crystal & symmetry & case & functional & log₁₀ of the sodium self-diffusion coefficient (or its upper limit) from molecular dynamics with a DFT-corrected interatomic potential at 600 K with 2% of Na sites vacant [cm²/s] & log Na-ion conductivity (or upper bound) at 600 K with 2% Na vacancies [log₁₀ of S/cm] & activation energy for Na diffusion with 2% Na vacancies from MD with a DFT-corrected potential [eV] \\
\hline
Na$_{22}$Sb$_{7}$S$_{31}$ & P1, triclinic & element: Na, temperature: 600, vacancies: 2 & PET-OMat corrected by r²SCAN, by classical dynamics & -4.96 & 0.04 & 0.12 \\
NaTaWS4 & Pmmn & element: Na, temperature: 600, vacancies: 2 & PET-MAD corrected by r²SCAN, by classical dynamics & -5.25 & -0.64 & 0.25 \\